Computed values

1. CeCo2Ge2 in I4/mmm: r²SCAN mean Bader basin volume V_Bader of Ce 19.7 Å^3, mean Bader basin volume V_Bader of Co 13.7 Å^3, mean Bader basin volume V_Bader of Ge 17.8 Å^3
2. triclinic Zn2Mn9O13 in P-1: r2SCAN+U largest local spin moment inside an integration sphere 4.04 μ_B
3. monoclinic Ca2EuI6 in C2/m: r2SCAN+rVV10 net magnetization 0.78 μB per atom
4. tetragonal Ba3Pa2O5N2 in I4/mmm: r²SCAN computed E_g 2.44 eV